First-principles data

compound, case, theory, remark, result
"thermal ALD of CoSi2 on Si-terminated CoSi2(111) from Co(CO)3(NO), then SiCl4, then H2", "doses: 10 Pa for 2 s then 100 Pa for 10 s then 100 Pa for 10 s, with 5 s purges", a mean-field microkinetic model on r2SCAN+rVV10//rev-vdW-DF2 (worse than guessing on published processes), "this model missed its lab check; the model has no sink for the precursor's carbon, so any that stays limits growth; self-limited growth, off the film's composition, with solid Si3N4 favoured; not yet steady", net growth per cycle (GPC) of Co at 400 °C 0.40 atoms/nm²; net growth per cycle (GPC) of Si at 400 °C 0.039 atoms/nm²
"thermal-mode ALD of CoSi, step 1 CoCl2, step 2 SiH2I2, on the CoSi(100) growth surface with both Co and Si in the terminating layer", "doses: 10 Pa for 2 s then 100 Pa for 10 s, with 5 s purges", a mean-field microkinetic model on RPBE//rev-vdW-DF2 (worse than guessing on published processes), "this model missed its lab check; growth from the precursor alone may be false; some by-products' volatility is assumed; self-limited growth, off the film's composition; the amount may depend on the film's assumed reach", net growth per cycle (GPC) of Co at 100 °C 12 atoms/nm²; net growth per cycle (GPC) of Si at 100 °C 24 atoms/nm²; net growth per cycle (GPC) of Co at 200 °C 18 atoms/nm²; net growth per cycle (GPC) of Si at 200 °C 36 atoms/nm²; net growth per cycle (GPC) of Co at 300 °C 25 atoms/nm²; net growth per cycle (GPC) of Si at 300 °C 49 atoms/nm²